Calculated properties

1. β-Si3N4(0001) with 6.0 NH2/nm² and 6.0 NH/nm², band of the symmetric N-H stretch of weakly hydrogen-bonded NH2 bonded to Si (5 modes per cell) at the reacting site before the step N-MoF5* + N2H4 → N-MoF4(NHNH2)* + HF (earlier: MoF6 binds at N-H and loses F as HF; one surface proton had also moved), 1.5 nm² supercell: r2SCAN+rVV10 (remark: not checked against measurements) infrared intensity per cell for polarization perpendicular to the surface 32 km/mol
2. IGZO (space group P2/m), W_Ga center, Ga and Zn ordered in rows, charge +2, spin 1/2, about Cs symmetry, nucleus: W with 5 O at 1.84 to 2.11 Å, part of the defect and with the most spin: r2SCAN on HSE06 geometries (remark: sensitive to the k-mesh) Voronoi spin population of the atom 0.693 electrons
3. ordered Sc₀.₁₂₅Al₀.₈₇₅N (space group No. 8), bismuth-for-aluminum substitution, ordered compound, not a random alloy, Wyckoff site 2a, 4 × N at d_avg = 1.91 Å: DD-RSH-CAM (remark: spin-orbit coupling matters here, and is left out) E(+/2+) - E_VBM 2.38 eV, E_CBM - E(+/2+) 3.62 eV, E(0/+) - E_VBM 2.93 eV, E_CBM - E(0/+) 3.08 eV
4. GaN(10-10), with one F on each top Ga and one H on each top N, surface Ga atom (bonded to 3 N, and to O of the adsorbate; 1.6 Å below the adsorbate-free surface's top heavy atom) beside reacted MoO2Cl2 (turned into Cl2FMoO2 (with F from the slab, on F and Ga)), 1.01 nm⁻² coverage: HSE06 ΔSCF on r2SCAN+rVV10 geometries (remark: its lab check passed, but had no case like this; other products may be lower) Ga 2p3/2 binding energy shift relative to the substrate peak 0.18 eV
5. amorphous 3:1:1 indium-gallium-zinc oxide, Ga atom (bonded to 4 O at 1.87 to 1.89 Å), quenched, defect-free, sample ID 6: r²SCAN (remark: such values missed their lab check; a learned potential made the glass) ⁷¹Ga C_Q -12.4 MHz, EFG asymmetry parameter η 0.73
6. amorphous SiO2 surface with 4.1 OH groups per nm², band of the rock of CH2 bonded to C and N (the lower in wavenumber of 2 such; 2 modes per cell) at the reacting site after the step O-H* + SiMe3(NC4H8) → O-SiMe2(NC4H8)* + CH4, 1.5 nm² supercell: r2SCAN+rVV10 (remark: one small patch, and a learned potential made the glass; the product may have lower forms) relative contribution of the named vibration to the band 28 %
7. the reaction CNH2* → NH2* + C* on Si/Ti-terminated Ti5Si3(0001): harmonic transition-state theory on RPBE//rev-vdW-DF2 (remark: the program warned about an electronic state; a lower path, on which other bonds change too, may exist) lg(k_fwd/s⁻¹) at 200 °C 1.5, lg(k_fwd/s⁻¹) at 300 °C 3.6, lg(k_fwd/s⁻¹) at 400 °C 5.1
8. Ti-substituted Pbca HfO2 (antipolar orthorhombic), Ti/(all cations) = 12.5%, in-plane lattice fixed to the polar phase's (001) plane at 0% biaxial strain, most stable orientation of this phase, one Hf28Ti4O64 special quasirandom structure: HSE06 on r2SCAN+rVV10 geometries (remark: not checked against measurements) theoretical Eg (counting any defect levels) 4.57 eV
9. wurtzite cadmium sulfide, Ba_Cd center: r2SCAN+rVV10 with HSE06 band edges (remark: a further charge may be stable) only stable charge state q 0.00 e
10. the reaction CH2CHCH* → CHCHCH* + H* on Al/Cu-terminated θ-CuAl2(101): harmonic transition-state theory on rev-vdW-DF2 (remark: this method missed its lab check on barriers; the surface itself rearranges) lg(k_fwd/s⁻¹) at 200 °C 2.0, lg(k_fwd/s⁻¹) at 300 °C 4.0, lg(k_fwd/s⁻¹) at 400 °C 5.3, log10 of the reverse reaction rate per site in s⁻¹ at unit coverages and 300 °C 5.6
11. zinc-blende indium phosphide (space group F-43m), Cr_In center, global-minimum configuration found for each charge state: DD-r2SCAN relaxation volume of the defect with charge 0 -11.2 Å3, minimum dE_f/dε over defect orientations for biaxial tensile strain in the (001) plane, charge state 0 12 meV/%, biaxial strain coefficient of the defect formation energy ((001) plane, tensile positive), highest value over all orientations, charge state 0 62 meV/%, strain derivative of the defect formation energy for uniaxial stress along [110] (tensile strain positive), charge state 0, minimum over defect orientations -23 meV/%, maximum ∂E_form/∂ε over orientations, uniaxial tension along [110] with lateral relaxation, charge state 0 35 meV/%
12. otherwise clean Si(001)-2×1 with its in-plane lattice constant strained by +3.0%, reaction SiH2Cl* → SiHCl* + H* (decomposition of an adsorbed fragment; the group's H moves to a surface Si atom that is three or more bonds from its site, and its Si atom bonds to a surface Si atom that is two bonds from its site) at the two atoms of one dimer (Si-SiH2Cl and Si-Cl), surface cell area 2.51 nm²: HSE06-D3(BJ)//r2SCAN+rVV10 (remark: not checked against measurements; a bare dimer is flat rather than buckled in some state; on this stretched face a flat dimer may be lower; the reference surface relaxed to a lower form) E_rxn -0.74 eV, E_rxn to the product, at the best site located -0.68 eV
13. reaction Co(tmeda)Cl2(g) → Co(s) + CH3N(CH3)CHCHN(CH3)CH3(g) + Cl2(g) + H2(g), tmeda: tetramethylethylenediamine: r2SCAN+rVV10//rev-vdW-DF2 (remark: this method missed its lab check, putting depositions too far uphill) ΔE_rxn (electronic) 4.61 eV, free energy of reaction, ΔGr, at 200 °C and a partial pressure of 1 bar for each gas 2.98 eV, free energy of reaction, ΔGr, at 300 °C and a partial pressure of 1 bar for each gas 2.71 eV, free energy of reaction, ΔGr, at 400 °C and a partial pressure of 1 bar for each gas 2.43 eV
14. SiH2I/NbSi2(10-12) (Si termination, CH3O precoverage 7.8 nm⁻²), 1.53 nm² surface supercell: optB88-vdW//rev-vdW-DF2 (remark: the same calculation in rev-vdW-DF2 missed its lab check on clean surfaces; the surface itself rearranges; the layer rearranges into a higher form than its reference, and a lower one may exist; an adsorbed state may be short-lived) formation energy relative to SiH4(g), HI(g) and H2(g) -0.11 eV
15. formation of cyclo[CH2CH2CH2CH2CH]* and H* from cyclo[CH2CH2CH2CH2CH2]* on the RuAl(110) facet with Al/Ru termination: harmonic transition-state theory on rev-vdW-DF2 (remark: this method missed its lab check on barriers) lg(k_fwd/s⁻¹) at 200 °C 6.6, lg(k_fwd/s⁻¹) at 300 °C 7.6, lg(k_fwd/s⁻¹) at 400 °C 8.4, log10 of the reverse reaction rate per site in s⁻¹ at unit coverages and 300 °C 5.6, log10 of the reactive sticking probability at 300 °C -2.5
16. oxidation of the Ge-Ge bond in the Ge(GeH3)3-GeH3 cluster (a model for germanium) by H2O2 in the presence of HF in aqueous medium, one-step oxidation mechanism, with 3 additional explicit waters, etchant as a preformed complex at 1 M: B3LYP-D4/C-PCM (remark: this method missed its lab check; B3LYP-D4 and ωB97M-V disagree, so the saddle may be misplaced; ωB97M-V's barriers for Ge and SiGe are far above those from measured etch rates) Gibbs free energy rise ΔG (25 °C, between the two barrier-defining points of ωB97M-V) 131.9 kJ/mol